First-principles data

Crystal; Space group; Theory; Vzz at the Y nucleus [×10²¹ V/m²]; Y-site field-gradient asymmetry parameter
Pd₂Y₂O₇; Fd-3m, No. 227; r²SCAN; -10.1; 0.00